crystal, space group, system, theory, remark, result
Ge3Si5, Amm2, "+4.5% biaxial strain in the (001) plane, other dimensions held", CHGNet 0.3.0 (machine-learned potential), without LO-TO splitting, highest phonon wavenumber at q = 0 (without LO–TO splitting) 315 cm⁻¹
orthorhombic Mn2FeNi3, "Pmmm, No. 47", -, PBEsol, -, lattice parameter a 2.628 angstrom; unit-cell parameter b 3.327 angstrom; c 7.837 angstrom; calculated density 8.285 g/cm³; mean nearest-neighbour (NN) spacing 2.484 angstrom; d_min(Fe–first shell) 2.469 angstrom